Calculations on PtPdGeSi (space group #31) (uniaxial [001] strain of +2%) with GGA-PBEsol yield a cell volume per atom of 15 Å3/atom. Experimentally, unstrained Ca2ZnN2 (I4/mmm) has a = 3.583, c = 12.658 Å. With GGA-PBE, we obtain for Ca2ZnN2 (space group #139) (uniaxial [110] strain of -1.2%) a cell parameter a of 3.579 Å, a c lattice constant of 12.61 Å, a volumetric mass density of 3.570 g cm⁻³, a mean nearest-neighbor separation of 2.066 Å, a smallest first-neighbour distance of calcium of 2.405 Å and a longest center-to-vertex distance in the Ca coordination polyhedron of 2.559 Å. Calculations on Y4SSeTe4 (space group C2/m) (at 4 GPa) with PBE+D3(BJ) yield a cell volume per atom of 27 Å3/atom. Calculations on ZrSi4GeN8 (space group #82) with GGA-PBE (remark: doubtful) yield a hole effective mass mh* harmonically averaged over directions of 2.248 m₀.